Calculated properties

formula; symmetry; case; method; mean in-plane true stress (at 0.8% biaxial strain) [GPa]; mean in-plane true stress (at 2% biaxial strain) [GPa]; mean in-plane true stress (at 4% biaxial strain) [GPa]; mean in-plane true stress (at 6% biaxial strain) [GPa]
cubic Pt-Al compound PtAl₂; Fm-3m, #225; CaF2-type, (111) biaxial tension, equal in-plane strains, zero out-of-plane normal stress; RPBE; 1.44; 3.46; 6.89; 10.1